Q: What does DFT-r2SCAN give for Zr₄CuGe(211) (I422)?
A: The surface energy is 1.78 J m⁻².

Task: estimate the r2SCAN+U result for Li2Ni3SnO8 (C2/m).
Answer: net spin moment 0.14 μ_B/atom

Q: What does DFT-r2SCAN give for Ag₅Ga₂(201) (C2/c) (remark: on (201), next to Ga)?
A: The DFT-r2SCAN reaction barrier for H₂O dissociation starting from the free molecule and clean surface is 0.91 eV, the r2SCAN activation energy for dissociation of adsorbed H₂O is 1.16 eV and the transition-state energy ETS for dissociative adsorption of H₂O (r²SCAN) is 0.913 eV.

Q: What does DFT-r2SCAN give for the (110) surface of Th2Ir6B (Fm-3m)?
A: The vacuum work function is 4.06 eV.

Q: What does DFT-r2SCAN give for ZnZr8N4 (I4/m) (anion: N)?
A: The hydrolysis reaction energy ΔE for NH₃ generation is -2.83 eV per H₂O.

Q: What does r2SCAN, against HSE06's band edges give for Sb on Si's site in Ga3SiCN3 (Pm)?
A: The position of the defect's donor level below E_CBM is 0.36 eV and the depth ΔE of the deepest defect level from the closer of Ec and Ev is 0.36 eV.

Q: What does DFT-r2SCAN give for ScHf₂Sb (I4̄)?
A: The theoretical density is 9.59 g cm⁻³, the energy above the convex hull of competing phases is 74 meV/atom, the atomization energy per atom is 5.35 eV per atom and the density of states at the Fermi energy is 0.79 per eV per atom.

Q: What does DFT-r2SCAN give for BiInO₄ (Cmmm)?
A: The formation energy is -1.30 eV per atom.

Task: estimate the DFT-r2SCAN result for a neutral S monovacancy (VS) in ordered Mg₀.₅Hg₀.₂₅Cd₀.₂₅S (I4̄2m) (S-rich).
Answer: E_f 2.65 eV

Q: What does HSE06 with spin-orbit coupling give for Al₅Sb₃Te₃ (Pmm2)?
A: The ΔEg (smallest vertical gap minus band gap, HSE06 with SOC) is 0.07 eV and the HSE06 band gap reduction due to spin-orbit coupling is 0.06 eV.

Q: What does r2SCAN+rVV10 give for Ac₃AlSe₆(221) (Cmc2₁)?
A: The surface energy is 0.61 J m⁻².

Q: What does r2SCAN+rVV10 give for Na3NiF6 (P21/c)?
A: The formation energy is -2.64 eV per atom.